Compound; Symmetry; System; Theory; Cleavage energy Ecl [J/m^2]
GaIn5Se4Te2; Cm; sheet, 1L; PET-OMat-S+D3(BJ) (machine-learned potential); 0.3
In2SeS; R3m; sheet, 1 layer; PBE+D3(BJ); 0.3